Within r2SCAN+rVV10, NiNF (P-3m1) is found to have a bulk modulus B<sub>0</sub> of 73 GPa.
Within r2SCAN, YPt<sub>6</sub>Ga (P4/mmm, #123) is found to have a bulk modulus B<sub>0</sub> of 208 GPa.
SrPdCu<sub>2</sub>Ga (Imm2, #44) was studied in r2SCAN, where its bulk modulus B<sub>0</sub> equals 79 GPa.
Within r2SCAN, Sr2O(CN2) (R-3m) is found to have a bulk modulus B<sub>0</sub> of 75 GPa.
Ba<sub>3</sub>Mg<sub>4</sub>Sn<sub>4</sub> (Immm, #71) was studied in r2SCAN, where its bulk modulus B<sub>0</sub> equals 38 GPa.
CaMgAu<sub>2</sub> (P4/mmm, #123) was studied in r2SCAN, where its bulk modulus B<sub>0</sub> equals 70 GPa.
SrV<sub>3</sub>O<sub>7</sub> (Pmmn, #59) was studied in r2SCAN+U, where its bulk modulus B<sub>0</sub> equals 53 GPa.
Within r2SCAN+rVV10, Tl<sub>4</sub>SnS<sub>4</sub> (P2<sub>1</sub>/c, #14) is found to have a bulk modulus B<sub>0</sub> of 26 GPa.
Ho<sub>3</sub>Ir<sub>2</sub>Ge<sub>3</sub> (Cmcm, #63) was studied in r2SCAN, where its bulk modulus B<sub>0</sub> equals 121 GPa.
Within r2SCAN+rVV10, C<sub>4</sub>H<sub>4</sub>N<sub>4</sub>O<sub>2</sub>Zn (P2<sub>1</sub>/c, #14) is found to have a bulk modulus B<sub>0</sub> of 19 GPa.
Ba2ZnS3 (Pnma) was studied in r2SCAN+rVV10, where its bulk modulus B<sub>0</sub> equals 49 GPa.
Within r2SCAN, ScTi2B6 (P6/mmm) is found to have a bulk modulus B<sub>0</sub> of 236 GPa.
Mn<sub>2</sub>SnS<sub>4</sub> (Cmmm, #65) was studied in r2SCAN, where its bulk modulus B<sub>0</sub> equals 59 GPa.
Within r2SCAN, LaMg<sub>2</sub>Ag<sub>2</sub> (I4/mmm, #139) is found to have a bulk modulus B<sub>0</sub> of 56 GPa.
Within r2SCAN+U, alpha-Mn<sub>3</sub>O<sub>4</sub> is found to have a bulk modulus B<sub>0</sub> of 142 GPa. In experiments on it, the bulk modulus is 137.4 GPa.
Within r2SCAN, YRhIrGe<sub>2</sub> (I-4m2, #119) is found to have a bulk modulus B<sub>0</sub> of 156 GPa.